Simulation summary

amorphous In-Ga mixed oxide with a molar In-to-Ga ratio of 2:1, O atom (bonded to 3 In and 1 Ga; 2.79 Å from the defect) at interstitial H (charge -1; as H on metal; nearest metals In at 1.8 Å, Ga at 2.5 Å, Ga at 2.8 Å, Ga at 2.9 Å and Ga at 3.0 Å) by HSE06 on r2SCAN geometries (remark: such values missed their lab check; a learned potential made the glass; usually not the lowest form at this charge; includes a lasting rearrangement of the glass; the sign means little, as η is near 1) => ¹⁷O quadrupole coupling constant (C_Q) -2.70 MHz
gaseous BiMe3, name: trimethylbismuth by binary-encounter-Bethe (BEB) theory on G0W0 levels//ωB97X-D3(BJ) (remark: this method missed its lab check) => maximum total electron-impact ionization cross section 15.4 Å²
gas-phase protolysis W((CH3)3CN)2(N(CH3)2)2 + HCOOH → W((CH3)3CN)2(N(CH3)2)(HCOO) + HN(CH3)2 by ωB97M-V//ωB97X-D3(BJ) => Eckart tunneling correction factor for the highest transition state at 100 °C 1, Eckart tunneling correction factor for the highest transition state at 200 °C 1, Eckart tunneling correction factor for the highest transition state at 300 °C 1, Eckart tunneling correction factor for the highest transition state at 400 °C 1
gas-phase reaction InH2Cl + H2 → InH3 + HCl by transition-state theory with Eckart tunneling on r2SCAN-D4//ωB97X-D3(BJ) (remark: the same calculation in ωB97M-V missed its lab check on rates) => log10 of the bimolecular rate constant in cm³/(molecule·s) at 100 °C (high-pressure limit) -26.9, log10 of the bimolecular rate constant in cm³/(molecule·s) at 200 °C (high-pressure limit) -23.6, log10 of the bimolecular rate constant in cm³/(molecule·s) at 300 °C (high-pressure limit) -21.5, log10 of the bimolecular rate constant in cm³/(molecule·s) at 400 °C (high-pressure limit) -20.0
polar Pca2₁ HfO2 containing Lu on 6.25% of cation sites together with compensating O-site vacancies on 1.56% of O sites, Hf30Lu2O63 SQS (one configuration), (111) film strained biaxially by +2%, collective polarization reversal, anions crossing the cation planes, Pbcm-mediated by DFT-r2SCAN (remark: not checked against measurements) => energy barrier for polarization reversal 190.3 meV per formula unit, end-point energy difference of the switching path (final minus initial) at fixed dopant arrangement -3.2 meV per formula unit, c-axis spontaneous polarization, half the polarization change on switching 71.7 μC/cm2
α-quartz SiO2, S incorporated on the O sublattice adjacent to Mg incorporated on the Si sublattice, charge +1, spin 1/2, about C1 symmetry, nucleus: Si with 3 O at 1.59 to 1.61 Å and 1 S at 2.32 Å, 2.32 Å from the atom with the most spin by PBEsol on HSE06 geometries (remark: this charge is never the stable one) => integrated spin magnetization in the atom's Voronoi volume 0.009 electrons
diamond cubic Si, C substitutional adjacent to a C substitutional, spin magnetic moments of 1 and 0 μB in charge states -1 and -2, respectively by DD-r2SCAN (remark: the pair isn't bound at some charges; such values missed their lab check) => ΔE_rel at q = -1, initial geometry q = -2 0.11 eV, electron–phonon coupling strength (Huang–Rhys factor) in charge state -1, from the geometry of charge state -2 3.2, 1D effective phonon energy ħΩ, charge -1, -1/-2 CCD 34 meV, ΔE_rel at q = -2, initial geometry q = -1 0.12 eV, electron–phonon coupling strength (Huang–Rhys factor) in charge state -2, from the geometry of charge state -1 3.3, 1D effective phonon energy ħΩ, charge -2, -1/-2 CCD 37 meV
the aqueous cleavage of the Si-C bond of SiF3-CH2Si(OH)3 (a cluster model of SiC or SiCO) by HF2⁻, 3 further explicit waters, etchant at 1 mol/L, associative path by PBE0-D3(BJ)/SMD//B3LYP-D4 (remark: this method missed its lab check; the change with temperature is unreliable) => decadic logarithm of the Eyring–Polanyi rate per bond in s⁻¹ at 80 °C with etchant at 1 mol dm⁻³ -3.6
otherwise adsorbate-free Si0.5Ge0.5(001) 2×1 surface, epitaxially strained to Si (−2.0%), reaction SiH2* → SiH* + H* (decomposition of an adsorbed fragment; the group's H moves to a surface Si atom that is two bonds from its site) bridging the two atoms of one dimer (Si and Si), 2.36 nm² supercell by RPBE//r2SCAN+rVV10 (remark: r2SCAN+rVV10 missed its lab check on barriers; one random arrangement of the alloy; the path was followed in a higher electronic state) => reverse activation energy 0.80 eV
interstitial C defect in the near-interface region of an Al2O3/4H-SiC(0001) stack, 0.6 Å from interface 2 on the amorphous Al2O3 side, C face (000-1) of 4H-SiC, q = +2: 1 C + 1 O bonds, q = -4: 1 Al + 1 C + 1 O bonds by DFT-r2SCAN (remark: one site in one model; includes a wider rearrangement of the stack; the same calculation in HSE06 missed its lab check) => effective correlation energy U (negative for negative-U behavior), charge state +1 -2.20 eV, effective correlation energy U (negative for negative-U behavior), charge state 0 4.31 eV
adsorbate-free Cu (111) facet, surface Cu atom (bonded to 9 Cu, and to Mo of the adsorbate; 0.2 Å below the adsorbate-free surface's top heavy atom) beside the adsorbed product of the step MoCl4* → MoCl3* + Cl* (earlier: MoCl5 dissociates at its bond to Cl), coverage 1.14 × 10¹⁴ cm⁻² by r2SCAN+rVV10 (remark: the product may have lower forms) => length of the shortest copper–copper bond 2.37 Å, maximum bond distance r_max(Cu–Cu) 2.57 Å, distance from surface Cu to the bonded Mo atom of the adsorbate 2.39 Å
one N atom on a suspended h-BN monolayer with a V_B whose 3 rim atoms are O-substituted, at the energetically deepest site by HSE06-D3(BJ) on r2SCAN+rVV10 geometries (remark: bonds of the sheet break open; a lower state that displaces an atom of the sheet isn't counted) => net magnetic moment 1 μB, computed band gap at Γ for a periodic sheet of 71 atoms 3.21 eV
acid-hydrolytic breaking of the Si-H bond of SiH2(SiH3)-H by H3O⁺ in water, a cluster representing silicon, direct reaction in 1 M etchant without forming an adduct, 3 extra explicit solvent waters by ωB97M-V/SMD//B3LYP-D4 (remark: this method missed its lab check; a structure keeps a stray imaginary mode; probably too high, as the hydronium must stay beside the bond) => Eel(product complex) − Eel(separated reactants) -39.9 kJ/mol
TiN in Fm-3m, In diffusion by exchange with a vacancy, substituting for N, as a complex with a vacant N site by RPBE on r2SCAN geometries (remark: not checked against measurements) => vacancy–solute binding energy, positive for attraction 0.21 eV
a-In–Ga–Zn–O with cation ratio In:Ga:Zn = 1:4:1, O atom (bonded to 3 Ga at 1.84 to 1.90 Å), pristine structure from quench run 3 by DFT-r2SCAN (remark: such values missed their lab check; a learned potential made the glass; the sign means little, as η is near 1) => ¹⁷O quadrupole coupling constant (C_Q) 4.93 MHz, EFG tensor asymmetry 0.91
HfO2 + 3.12 at.% Mg + 6.25 at.% Ta (cation basis), orthorhombic Pbca, antipolar, zero pressure, one Hf29Ta2MgO64 SQS by DFT-r2SCAN (remark: not checked against measurements) => energy relative to the polar orthorhombic Pca2_1 phase -14.8 meV per formula unit
single H atom on free-standing 1H-WS2 (monolayer), two S vacancies, one per face, at the shortest possible distance by RPBE-D3(0) on r2SCAN+rVV10 geometries (remark: r2SCAN+rVV10 missed the one such barrier measured; only between two bound sites, not for getting free; leaving the opening costs more; partly strain, at r2SCAN+rVV10's lattice constant) => penetration barrier through the sheet from the landing site 0.59 eV
reaction Ru(acac)3(g) + 69/4 O2(g) → Ru(s) + 15 CO2(g) + 21/2 H2O(g), acac: acetylacetonate by ωB97M-V with measured sublimation enthalpies (remark: this method missed its lab check) => reaction enthalpy ΔH at T = 298 K -74.67 eV
the aqueous oxidation of the Si-B bond of SiH2(OH)-BH3⁻ (a cluster model of boron-doped silicon) by H2O2 with HF, 3 further explicit waters, etchant at 1 mol/L, its parts already together, one-step oxidation by ωB97M-V/SMD//B3LYP-D4 (remark: this method missed its lab check; probably too high, as this functional overestimates saddles with a long O-O bond) => electronic energy of the transition state relative to the separated reactants (Si-O forms, B-O forms, Si-B breaks, O-O breaks and H transfer) 79.8 kJ/mol
amorphous Ga-Zn mixed oxide with a molar Ga-to-Zn ratio of 2:1, O atom (bonded to 2 Ga and 1 Zn; 3.23 Å from the defect) at an O vacancy (charge 0; the missing O was bonded to 2 Ga and 1 Zn; nearest metals Zn at 1.5 Å, Ga at 1.6 Å, Ga at 1.8 Å, Ga at 3.1 Å and Ga at 3.3 Å) by DFT-r2SCAN (remark: not checked against measurements; a learned potential made the glass; with the core hole its sign may differ) => ΔEB(O 1s, initial state) with respect to the pristine-film O average -0.07 eV, initial-state O 1s core-level binding energy shift relative to the same atom in the defect-free structure 0.06 eV
sinoite (Si2N2O), F incorporated on the O sublattice adjacent to Al incorporated on the Si sublattice, charge state 0 by DFT-r2SCAN (remark: such values missed their lab check) => initial-state Si 2p core-level binding-energy shift relative to the perfect crystal, averaged over 2 atoms 3.4 Å from the defect center -0.29 eV, initial-state ΔEB(N 1s), defective minus perfect crystal, for a single atom 3.5 Å from the defect centre (lower signed value of 2 site types there) -0.13 eV, N 1s BE(defective) − BE(pristine), initial state only, single atom, higher-valued of 2 kinds of site at 3.5 Å from the defect centre 0.46 eV, ΔEB(Si 2p) w.r.t. perfect bulk (initial-state approx., 1 atom, 3.6 Å from defect center) -0.26 eV
Ge4SeS3 in P-1, vanadium (V, which isn't a vacancy) on Ge's site, an ordered alloy, on the 2i site with 3 S neighbours at a mean 2.44 Å by DD-RSH-CAM (remark: this method missed its lab check) => stable dopant charge state q (the only one) 0.00 e
zinc blende ZnO with Ge on 2.08% of the cation sites and compensating vacancies on 2.08% of the cation sites, stress-free, one quasi-random Zn46GeO48 cell by HSE06 on r2SCAN+rVV10 geometries (remark: not checked against measurements) => total energy relative to the wurtzite structure 25.3 meV per formula unit
reaction Al(acac)Cl* → AlCl* + acac* on Al-terminated Ni2Al3(10-11), acac: acetylacetonate by r2SCAN+rVV10//rev-vdW-DF2 (remark: this method puts whole depositions too far uphill) => reaction energy E_rxn, non-interacting separate adsorbates 0.23 eV